First-principles data

Calculations on TlTbSe₂ in R-3m, No. 166 with r²SCAN+rVV10 yield a one-dimensional r.m.s. amplitude of vibration of thallium atoms at 298 K of 0.148 Å, a one-dimensional r.m.s. amplitude of vibration of terbium atoms at 298 K of 0.094 Å and a one-dimensional r.m.s. amplitude of vibration of selenium atoms at 298 K of 0.097 Å.